DFT-r2SCAN predicts that the (120) surface of AgPb16Zr12Ti3O48 (P1) has a surface energy of 1.0 J/m2.

DFT-r2SCAN predicts that the (10-1) surface of MoSb2 (C2/m) has a surface energy of 0.6 J/m2.